(01-12) face of α-AlF3 after addition of one AlF3 formula unit, reaction Al* + F* + CH4(g) → Al(CH3)* + HF(g) at the added Al atom (originally bonded to 5 F), 1.92 nm² supercell by RPBE//r2SCAN+rVV10 (remark: not checked against measurements) → reaction energy of the ligand's uptake 1.71 eV
uncovered amorphous Al2O3 surface, reaction Al(hfac)2* + Hhfac(g) → Al(hfac)3* + H* (on O) at a top Al atom (originally bonded to 3 O), 1.11 nm² supercell by r2SCAN+rVV10 (remark: not checked against measurements; a state may be metastable; crowded by its periodic images; one patch of a glass that a learned potential made) → reaction energy of the ligand's uptake -1.53 eV